DFT results

- Ca2IrAl (space group R3m): r²SCAN+rVV10 layer strain when freed 1.0 %, layer spacing in the crystal 7.42 Å, shortest contact between layers 4.25 Å
- Rh3PtTe8 (space group C2/m, No. 12): r²SCAN+rVV10 layer strain when freed -4.5 %, layer spacing in the crystal 5.34 Å, shortest contact between layers 3.43 Å
- PtCo2Te6 (space group P-31m, No. 162): r²SCAN+rVV10 layer strain when freed -4.5 %, layer spacing in the crystal 5.40 Å, shortest contact between layers 3.44 Å
- Ga2Nb3S6 (space group R32): r²SCAN+rVV10 layer strain when freed 0.0 %, layer spacing in the crystal 7.79 Å, shortest contact between layers 3.47 Å